1. tetragonal Na2MgCl4 (space group I-42d): r2SCAN+rVV10 formation energy -2.12 eV atom⁻¹
2. monoclinic FePSe (space group P2_1/c): r2SCAN formation energy -0.27 eV atom⁻¹
3. orthorhombic BaCe2EuO6 (space group Pmc2_1): r2SCAN formation energy -3.44 eV atom⁻¹
4. TmPtAl (space group Pnma): PBE formation energy -1.17 eV atom⁻¹